DFT-PBEsol predicts that the band of the rock of CH3 bonded to C (the 2nd highest in wavenumber of 4 such; 4 modes per cell) at the reacting site after the step N-H* + Mo(NtBu)2(NMe2)2 → N-Mo(NtBu)2(NMe2)* + HNMe2 on β-Si₃N₄(0001) surface terminated with 6.0 NH₂ and 6.0 NH per nm² (slab model with a cell area of 1.5 nm²) (remark: not checked against measurements; the product may have lower forms; rough, from few k-points) has an infrared intensity (per cell, summed over both in-plane directions) of 2.6 km/mol.
DFT-PBEsol predicts that the band of the Hf-F stretch of F bonded to Hf and Mo (mixed with the symmetric Mo-F stretch of F bonded to Hf and Mo; the highest in wavenumber of 3 such; one mode per cell) at the reacting site after the step MoF6 → MoF5* + F* on bare monoclinic HfO₂ (1̄11) slab (slab model with a cell area of 1.3 nm²) (remark: not checked against measurements; other bonds also changed, which the equation doesn't show; the product may have lower forms) has an infrared intensity (per cell, field normal to the surface) of 130 km/mol.